DFT results

NaSr<sub>3</sub>Mn<sub>4</sub>O<sub>12</sub>(10-12) surface (P-3m1, #164) | r²SCAN | WF 5.8 eV